Simulation summary

Crystal, Symmetry, System, Theory, Result
cubic antiperovskite copper palladium nitride, -, -, HSE06 + spin-orbit coupling, intrinsic carrier concentration at room temperature 3.7e+19 cm⁻³; intrinsic carrier concentration at 600 K 8.3e+19 cm⁻³; intrinsic carrier concentration at 900 K 1.5e+20 cm⁻³
BaY2Ge3O10, P21/m, -, r2SCAN, rms vibrational amplitude of Ba in the a direction at 298 K 0.094 Å; b-axis RMS displacement of Ba at 298 K 0.093 Å; rms displacement of Ba along c at 298 K 0.089 Å; rms vibrational amplitude of Y in the a direction at 298 K 0.078 Å; b-axis RMS displacement of Y at 298 K 0.078 Å; rms displacement of Y along c at 298 K 0.072 Å
Ba2Ca2P2O, I4/mmm, -, HSE06 + spin-orbit coupling, intrinsic thermopower at 600 K with a scattering rate proportional to the density of states -481 μV K⁻¹; intrinsic thermopower at 900 K with a scattering rate proportional to the density of states -416 μV K⁻¹
KYS2, R-3m, absolute temperature 600 K, r2SCAN+rVV10, intragrain lattice thermal conductivity along a for a grain size of 100 nm 2.8 W/(m·K); phonon thermal conductivity in the b direction inside one 100 nm grain 2.8 W/(m·K); κL along c in a single 100 nm grain 1.2 W/(m·K)
Ba4Mn3TiO12, R-3m, absolute temperature 300 K, r2SCAN+U, κL along a 4.8 W/(m·K); b-direction phonon thermal conductivity kph 4.8 W/(m·K); lattice thermal conductivity κl in the c direction 6.0 W/(m·K)
Hf3ZrO8, P1, -, r2SCAN, mean Hf on-site force constant 359 N/m; mean Zr on-site force constant 348 N/m; mean O on-site force constant 225 N/m
Zn3In2Se6, R3, absolute temperature 600 K, r2SCAN+rVV10, 50% quantile of the κL-weighted phonon frequency distribution 30 1/cm; 90% quantile of the κL-weighted phonon frequency distribution 58 1/cm
YbI2, P-3m1, -, HSE06, high-frequency dielectric constant 3.87; refraction index 1.97; Δn 0.110; sub-bandgap reflectance 0.106; αe 13.7 Å³ per formula unit